Computed values

At the vdW-DF-cx level, RuNi<sub>3</sub>Si<sub>8</sub> (Fmmm) shows a density of states within about 0.4 eV of the Fermi energy of 0.228 states/eV per atom.

According to PET-MAD-S 1.6 (machine-learned potential), Ag<sub>8</sub>Al<sub>3</sub>Ga<sub>3</sub> (Pm) has a mean atomic volume of 16.8 Å³/atom.

According to N12, a Ca<sub>2</sub>NF(001) slab (Fd-3m) (12.3 Å film) (remark: doubtful: it includes the strain energy of another functional's geometry) has a specific surface energy of 0.59 J m⁻².

At the LDA level, a Sn-on-In substitution (Sn<sub>In</sub>) in MgZr<sub>4</sub>InC<sub>2</sub> (P-6m2) (1 in 4) shows a density of states within about 0.4 eV of the Fermi energy of 0.539 states/eV per atom.

According to HSE06, a K<sub>2</sub>CaSn<sub>2</sub>S<sub>4</sub>(010) slab (C2/m) (6.0 Å film) has an average nearest-neighbour interatomic distance of 2.631 Å, a vertical distance between the film's topmost and bottommost nuclei of 4.995 Å and a smallest interatomic separation of 2.411 Å.

According to GFN1-xTB (tight binding), SnGeSi<sub>4</sub>N<sub>8</sub> (Pm) has an empirically estimated Vickers hardness of 10.12 GPa, a polycrystalline longitudinal sound velocity of 7.384 km/s, a polycrystalline transverse sound velocity of 4.016 km/s and a Debye temperature (elastic) of 584.8 K.

At the HSE06 level, rock-salt InAs shows a density of states within about 0.4 eV of the Fermi energy of 0.491 states/eV per atom.

At the PBEsol level, Mg<sub>2</sub>Cd<sub>4</sub>Se<sub>5</sub>Te (Cm) shows a directional harmonic mean hole mass ⟨1/m<sub>h</sub>*⟩⁻¹ of 0.267 m₀.

According to r2SCAN, a Na<sub>2</sub>SrCoO<sub>4</sub>(100) slab (I-4) (14.2 Å film) has an average nearest-neighbour interatomic distance of 1.989 Å, a vertical distance between the film's topmost and bottommost nuclei of 13.26 Å and a smallest interatomic separation of 1.703 Å.

According to r2SCAN+rVV10, a SrOsO<sub>3</sub>(001) slab (C2/m) (16.4 Å film) has an E<sub>vac</sub> − E<sub>VBM</sub> of 4.25 eV.

At the PBEsol level, a (10-10) film of Zr3Mn3Ge2Si (about 11 Å thick (on the ordered crystal's own axes), with Pb for the outermost Ge) shows a density of states within about 0.2 eV of the Fermi energy of 0.885 states/eV per atom, a spin polarization around the Fermi energy of -29.39 % and a maximum atom-resolved spin moment of 2.394 Bohr magnetons.

According to rev-vdW-DF2, SnSi<sub>3</sub>S<sub>6</sub> (R3) has a heat of formation of -0.44 eV per atom.

At the HISS level, the (110) surface of InAu2Sb (P4/mmm) (5.6 Å film) shows a vacuum work function of 4.44 eV.

According to PET-MAD-S 1.6 (machine-learned potential), a Rb<sub>2</sub>PtH<sub>6</sub>(110) slab (Fm-3m) (6.0 Å film) has a specific surface energy of 0.21 J m⁻².

According to r2SCAN, a Na-on-Ca substitution (Na<sub>Ca</sub>) in SrCaGaSi (Amm2) (1 in 7) has a cell length a of 4.145 Å, a length of lattice vector b of 4.569 Å, a lattice parameter c of 11.53 Å, a mean dopant-site bond length (CN = 7) of 3.285 Å and a lattice volume change on a per-atom basis of -0.056 %.

According to PET-OMat-S (machine-learned potential), a neutral Ni-on-Cu antisite in RuNiCu (P3m1) (27-atom cell, from the pure elements) has an E<sub>f</sub> of -0.03 eV.

At the r2SCAN level, Ge<sub>3</sub>Si<sub>2</sub>C (Cm) shows an optical reflectivity at a wavelength of 589 nm of 35.52 %, a 589 nm refractive index of 3.923, an extinction coefficient at 589 nm of 0.319, a 193 nm refractive index of 1.322 and an extinction coefficient at 193 nm of 3.021.

According to HSE06+D3(BJ), Bi<sub>2</sub>In<sub>2</sub>Sb<sub>2</sub>Te<sub>9</sub> (Cm) has a computed VBM–CBM gap of 0.36 eV.

According to HSE06, a B-on-Si substitution (B<sub>Si</sub>) (site 3 of 7) in Ge<sub>5</sub>Si<sub>7</sub> (Pm) (1 in 14) has a computed max. energy gap near E<sub>F</sub> of 0.782 eV and a computed E<sub>gap</sub> (HOMO-LUMO) of 0.000 eV.

According to PBEsol, a neutral Fe antisite on the vanadium site (Fe<sub>V</sub>) in V<sub>2</sub>FeIr<sub>9</sub> (P4/mmm) (48-atom cell) (remark: not the ground state) has an avg. 1NN radial relaxation around the defect (+ outward, − inward) of 0.006 Å and a maximum host-atom displacement of 0.021 Å.

According to LDA, SrHf<sub>14</sub>Si<sub>9</sub> (P1) (far pair) has a density of states within about 0.4 eV of the Fermi energy of 0.554 states/eV per atom.

At the r2SCAN level, Nb<sub>2</sub>W (I4/mmm) shows a cell length a of 3.238 Å, a lattice parameter c of 9.846 Å, a theoretical density of 11.89 g cm⁻³, an average nearest-neighbour interatomic distance of 2.789 Å and a smallest interatomic separation of 2.789 Å.

At the LDA level, a neutral Ga vacancy defect (Vac<sub>Ga</sub>) in Ba<sub>2</sub>Mg<sub>6</sub>Ga<sub>3</sub> (P31m) (33-atom cell) shows a density of states within about 0.4 eV of the Fermi energy of 0.640 states/eV per atom.

At the r2SCAN level, a neutral Pt-on-Nb antisite (site 2 of 6) in Nb14PtSn (Cmmm) (32-atom cell) (remark: doubtful: the result may have an error that comes from the set-up or the analysis) shows an avg. 1NN radial relaxation around the defect (+ outward, − inward) of 0.020 Å.